compound & space group & system & functional & result \\
\hline
CsBa6Zr7O21 & R-3 & - & GGA-PBEsol & net moment 0.0 μB per atom \\
CsNbTeO6 & P312 & - & HSE06 & calculated least direct gap 3.54 eV \\
YIrW3Se12 & R3 & - & HSE06+D3 & energy of formation -0.4 eV per atom \\
Cu6Cd5ZnAl6S18 & Cm & no spin & r2SCANh & density 3.99 g/cm³ \\
CaAlBO4 & P21 & - & HSE06 & calculated band gap 6.9 eV \\
Sn3Ta7O20 & C2/c & neutral O vacancy defect & r²SCAN & change of the net moment by a vacancy -0.20 μB \\
Lu5W2N5(001) surface & I4/mmm & - & r²SCAN & surface energy 1.4 J/m² \\
TaFeGe(100) surface & F-43m & - & r²SCAN & work function 3.5 eV \\
TaSe2Br2 & C2/m & - & HSE06 & calculated band gap 1.5 eV \\
Ag3Ta4S8 & P63mc & element: Ag, temperature: 600, vacancies: 0 & PET-MAD, by classical dynamics & log10 of Ag's tracer diffusion coefficient (or its upper limit) at 600 K in the perfect crystal, in dynamics under a universal potential -4.81 cm²/s; activation energy of Ag's diffusion in the perfect crystal, in dynamics under a universal potential 0.16 eV \\
CuAu2TaTe4 & Pma2 & - & r2SCAN+rVV10 & energy of formation -0.2 eV per atom \\
Li6Cu4Zn4BeSi5S20 & I-4 & - & r²SCAN & bulk modulus 64 GPa \\
CsCuS4 & P212121 & - & HSE06 & energy of formation -0.5 eV per atom \\
RbK2VO4 & P213 & - & r²SCAN & net moment 0.0 μB per atom \\
Li2HfN2 & P63/mmc & - & GGA-PBEsol & net moment 0.0 μB per atom \\
IrPd7Sb8 & P-3m1 & - & r²SCAN & volume 20 Å³ per atom \\